{"compound": "MgZn6S3Te4", "space_group": "Cm", "system": "As substituting for Te (site 3 of 4), 1 in 12", "method": "PBEsol", "remark": "doubtful", "energy of substitution [eV]": 1.1}
{"compound": "MnAl", "space_group": "Pm-3m", "system": "Bi substituting for Mn, 1 in 16", "method": "HSE06", "energy of substitution [eV]": 3.2}